crystal  system  theory  remark  polar emission angle of reflected xenon, measured from the target normal [deg]  scattering angle of reflected Xe relative to the incident direction [deg]
adsorbate-free Mo(110)  one impact of a neutral 25 eV Xe atom, incident along the normal, aimed at a point 0.1 Å from the highest Mo atom, on a line that passes 0.10 Å from Mo at the top and 1.47 Å from Mo 2.1 Å below the top, slab at 0 K  r²SCAN molecular dynamics  one trajectory, not a mean  25  155